Simulation summary

- gaseous ReCl3, name: rhenium trichloride: B2GP-PLYP-D3(BJ)//ωB97X-D3(BJ) ΔE_elec(triplet − quintet) 0.10 eV
- added hydrogen atom in amorphous WN, in one cell, at the most stable site, with nearby atoms N 1.03, N 2.32, N 2.38 Å away, without zero-point energy: RPBE on rescaled r2SCAN geometries (remark: not checked against measurements; a learned potential made the glass) solution energy Es per dissolved atom at the energetically preferred site, from H2 gas -0.13 eV
- bare (0001)-oriented ruthenium surface, surface Ru atom (bonded to 9 Ru, and to N of the adsorbate; 0.2 Å above the adsorbate-free surface's top heavy atom; one of 3 alike) beside intact adsorbed ZrCp(NMe2)3, coverage 0.99 per nm²: PBEsol ΔSCF on r2SCAN+rVV10 geometries (remark: its lab check passed, but had no case like this) BE(Ru 3d5/2) relative to the Fermi edge with single-line experimental calibration 279.83 eV, Ru 3d5/2 BE shift from the substrate signal -0.17 eV
- the bcc Mo(110) / 7 atomic planes of Ta-terminated rock-salt TaN(111) / bcc Mo(110) junction, listed from the bottom up, matched at 6:5:6 surface cells, strained by up to 0.9%, each crystal's close-packed rows turned from the last one's by 19° then 19°: DFT-r2SCAN (remark: an idealized interface) lower Mo/TaN interfacial interlayer spacing 2.39 Å, shortest Mo–N interatomic distance at the lower Mo/TaN interface 3.76 Å, shortest Mo–Ta interatomic distance at the lower Mo/TaN interface 2.63 Å
- amorphous InGaZnO4 with a low mass density of 5.53 g cm⁻³, O atom (bonded to 2 In and 2 Zn at 2.04 to 2.22 Å), defect-free, quenched sample 2: HSE06 on r2SCAN geometries (remark: such values missed their lab check; a learned potential made the glass; the sign means little, as η is near 1) ¹⁷O NMR quadrupolar coupling parameter C_Q -3.04 MHz
- SiI(CH3)3 adsorbed on Mo(110): detailed balance with unit sticking on optB88-vdW//rev-vdW-DF2 (remark: the same calculation in rev-vdW-DF2 missed its lab check on binding energies) log10 of the thermal desorption rate constant k_des in s⁻¹ at 200 °C 4.3, log10 of the thermal desorption rate constant k_des in s⁻¹ at 300 °C 6.3, log10 of the thermal desorption rate constant k_des in s⁻¹ at 400 °C 7.7
- Σ11 (332)[1-10] symmetric tilt grain boundary in rock-salt MgO: DFT-HSE06 (remark: not checked against measurements) excess energy of the grain boundary per unit area 2.250 J m-2
- methylated amorphous SiO2 with 2.8 Si-CH3/nm² and 1.4 OH/nm² (model of SiOCH), reaction O-H* + SiHCl3 → O-SiCl3* + H2, 1.45 nm² cell: rev-vdW-DF2//r2SCAN+rVV10 (remark: r2SCAN+rVV10 missed its lab check on barriers; one patch of a glass that a learned potential made; the slab may have a lower form) energy barrier with respect to the adsorbed state 1.61 eV, TS energy relative to separated reactants 1.15 eV